First-principles data

reaction Ti(CH3NCH2)(N(CH3)2)* → Ti(N(CH3)2)* + CH3NCH2* on N/Ti-terminated TiN(100) by rev-vdW-DF2 -> stretched Ti-C bond length in the TS geometry (bond breaking) 3.26 Å, TS imaginary mode frequency with a frozen slab (absolute value) 70 cm⁻¹, Bader charge on the adsorbate in the transition state (net) -0.08 e, ΔE_ZPE‡ for the forward reaction -0.01 eV
dissociation of adsorbed Ti(CH3)2 into adsorbed Ti(CH3) and CH3 on the Si-terminated C54 TiSi2(111) surface by rev-vdW-DF2 (remark: the saddle is mainly another motion than the bond's breaking) -> stretched Ti-C bond length in the TS geometry (bond breaking) 2.15 Å, TS imaginary mode frequency with a frozen slab (absolute value) 86 cm⁻¹, Bader charge on the adsorbate in the transition state (net) 0.51 e, ΔE_ZPE‡ for the forward reaction -0.05 eV